Simulation summary

- c-Si, gallium at a substitutional site paired with gallium at a substitutional site, charge -1, spin 1/2, about D3d symmetry, nucleus: Si with 4 Si at 2.36 Å, 4.39 Å from the atom with the most spin, mean of 6 alike: HSE (remark: the isotropic part lacks core polarization) weakest principal silicon-29 hyperfine coupling 1.52 MHz, middle principal silicon-29 HFC value by magnitude 1.97 MHz, largest-magnitude principal component of A(²⁹Si) 2.21 MHz
- 4H-SiC, interstitial hydrogen paired with a magnesium-for-silicon substitution, 4H polytype, charge +1, spin 1, on the quasi-cubic site of Si, about Cs symmetry, nucleus: Si with 4 C at 1.87 to 1.89 Å, 1.87 Å from the atom with the most spin, mean of 2 alike: HSE (remark: the isotropic part lacks core polarization) weakest principal silicon-29 hyperfine coupling 9.85 MHz, middle principal silicon-29 HFC value by magnitude 12.1 MHz, largest-magnitude principal component of A(²⁹Si) 12.3 MHz
- β-Si3N4 in P63/m, interstitial Ti, charge +1, spin 3/2, about S6 symmetry, nucleus: Si with 4 N at 1.72 to 1.76 Å, 3.47 Å from the atom with the most spin, mean of 6 alike: HSE (remark: the isotropic part lacks core polarization) weakest principal silicon-29 hyperfine coupling -5.96 MHz, middle principal silicon-29 HFC value by magnitude -6.19 MHz, largest-magnitude principal component of A(²⁹Si) -7.13 MHz
- alpha-quartz SiO2, nitrogen-for-oxygen substitution paired with a magnesium-for-silicon substitution, charge -1, spin 1, about C1 symmetry, nucleus: Si with 3 O at 1.60 Å and 1 N at 1.76 Å, 1.76 Å from the atom with the most spin: HSE (remark: the isotropic part lacks core polarization) weakest principal silicon-29 hyperfine coupling 31.4 MHz, middle principal silicon-29 HFC value by magnitude 33.3 MHz, largest-magnitude principal component of A(²⁹Si) 33.8 MHz